Calculated properties

GeO2/Ge(001) interface, O vacancy (charge 0; 0.1 Å into the amorphous GeO2 from the interface; nearest its centre are Ge at 1.4 Å, Ge at 1.5 Å and O at 2.2 Å) in a stack by PBEsol on HSE06 geometries (remark: atoms' shifts narrowly missed their lab check; one small model of the interface) → defect-induced initial-state Ge 2p CLS of a single atom at 3.3 Å from the centre of the defect 0.09 eV, defect-induced initial-state O 1s CLS of a single atom at 3.4 Å from the centre of the defect -0.02 eV, average initial-state Ge 2p BE shift due to the defect for 2 atoms 3.4 Å from its center -0.04 eV, defect-induced initial-state Ge 2p CLS of a single atom at 3.9 Å from the centre of the defect -0.05 eV, defect-induced initial-state O 1s CLS of a single atom at 4.1 Å from the centre of the defect -0.02 eV, defect-induced initial-state O 1s CLS of a single atom at 4.3 Å from the centre of the defect 0.14 eV